Simulation summary

r2SCAN+D3(BJ)-ATM run on ordered ZrAuAl₀.₂₅Ga₀.₇₅ [P4̄3m, No. 215] (remark: doubtful) finished: orientationally averaged electronic relative permittivity ε_r,∞ = 19.56, n_avg (long-wavelength limit, mean over directions) = 4.423
r²SCAN run on Co₅Pt₆Cu, film, in (010) orientation,, t_film ≈ 11 Å, surface ∥ parent {110}_tet finished: total magnetic moment per atom = 1.07 Bohr magnetons per atom
MACE-MPA-0 (machine-learned potential) run on Ir3Ni3GeSi5 [Pmm2] finished: bulk modulus K = 172 GPa
rVV10 run on Ag6InSb [P4/mmm], neutral Sb vacancy, 32-atom cell, from the pure elements (remark: doubtful: it includes the strain energy of another functional's geometry) finished: formation energy = 0.28 eV
optB86b-vdW run on IrSb [P63/mmc], Pt substituting for Ir, 1 in 24 finished: electronic density of states near the Fermi level (within about 0.4 eV) = 0.487 states/eV per atom
HSE06 run on La2Pd6In [P-3m1], (10-11) surface, 3.9 Å film finished: electronic density of states near the Fermi level (within about 0.2 eV) = 0.460 states/eV per atom
HSE12s run on Pd3CuGa2 [Ibam], (010) surface, 6.6 Å film (remark: doubtful: it includes the strain energy of another functional's geometry) finished: E_surf = 1.06 J/m^2
OFR2 run on SrMg2AuGa [I4mm], neutral Mg-on-Ga antisite, 25-atom cell finished: electronic density of states near the Fermi level (within about 0.4 eV) = 0.550 states/eV per atom
HSE06 run on Y₂Cu₃Ga₂ [C2/m, No. 12] finished: calculated electronic band gap = 0.00 eV
r²SCAN run on TaNbCN [P3m1, No. 156], P_C defect, substitution level 1/9 finished: substitutional energy = 0.47 eV
r²SCAN run on VMoF₆ [R3̄, No. 148] finished: calculated electronic band gap = 0.54 eV
PBEsol run on VMn2As [Fm-3m] (remark: without LO-TO splitting) finished: top zone-centre optical mode = 321 cm^-1
r²SCAN run on TaNb₂Mo₇W [Cm, No. 8] finished: enthalpy of formation = -0.10 eV atom⁻¹
HSE06 run on NbW₃Mo₂C₃ [P3m1, No. 156], Ti_Nb defect, substitution level 1/4 finished: substitutional energy = -0.69 eV
PET-OMat-S (machine-learned potential) run on Ti₂NbCo [Cmmm, No. 65] finished: bulk modulus K = 147 GPa
HSE06 run on indium(III) sulfide [R3̄c, No. 167], Ge_S defect, substitution level 1/18 (remark: doubtful) finished: calculated energy of the lowest unoccupied state relative to the highest occupied state = 0.000 eV